InGaPAs [P-4m2], -0.75% biaxial strain in the (001) plane by GFN1-xTB (tight binding) -> strain energy per atom 0.705 meV atom⁻¹, average in-plane stress (tensile positive) -0.619 GPa
Ru3Rh2NiAl6 [Immm], +1.5% shear strain between [001] and [100] by SevenNet-l3i5 (machine-learned potential) -> strain energy per atom 0.586 meV atom⁻¹, shear stress component 0.941 GPa